Computed values

Crystal, Space group, Method, Result
cubic K₃BiO₃, I4̄3m, r2SCAN shifted to the HSE06 gap, onset of direct absorption at 10 per μm 4.12 eV; direct absorption at 589 nm 0.00 per μm; efficiency of an ideal solar cell 0.5 μm thick by direct absorption 0.0 %
trigonal LiBaInF₆, P3̄1c, r2SCAN, mean electron effective mass 0.63 electron masses
monoclinic PdAuF₅, C2/c, r2SCAN, mean Bader basin volume (Pd) 12.1 Å³; mean Bader basin volume (Au) 20.8 Å³; mean Bader basin volume (F) 14.0 Å³
SbOF3, P-1, HSE06, calculated band gap 4.90 eV